Calculated properties

Sc6WO12 [R-3], Sn_Sc by the study of a defect in HSE06 (with r2SCAN's lattice and size correction) → acceptor transition level of the defect above the valence band maximum (HSE06) 4.69 eV, deepest defect level from the nearest band edge (HSE06) 1.00 eV, HSE06 tin donor ionization energy 1.00 eV
Cs2Mo4O13 [P-1], F on O's site by the study of a defect in HSE06 (with r2SCAN+rVV10's lattice and size correction) → acceptor transition level of the defect above the valence band maximum (HSE06) 4.24 eV, deepest defect level from the nearest band edge (HSE06) 1.75 eV, dopant donor level below the CBM (HSE06) 1.75 eV
layered LiNbO2, C_i by the study of a defect in HSE06 (with r2SCAN's lattice and size correction) → acceptor transition level of the defect above the valence band maximum (HSE06) 0.51 eV, deepest defect level from the nearest band edge (HSE06) 0.95 eV
Cu2GaAlTe4 [I-4], V_Te by the study of a defect in HSE06 (with r2SCAN+rVV10's lattice and size correction) → acceptor transition level of the defect above the valence band maximum (HSE06) 1.07 eV, depth of the deepest anion vacancy level from the nearest band edge (HSE06) 0.62 eV, HSE06 donor ionization energy 1.58 eV